Mg<sub>2</sub>TaPt<sub>3</sub> (P4/mmm), Cd atom occupying a Mg lattice site (Cd<sub>Mg</sub>), 1 out of 8; r²SCAN+SOC; electronic density of states near the Fermi level (within about 0.4 eV): 0.417 states/eV per atom
Co2HfSi2 (I4/mmm), Al substituting for Si, 1 in 10; LDA; electronic density of states near the Fermi level (within about 0.4 eV): 0.578 states/eV per atom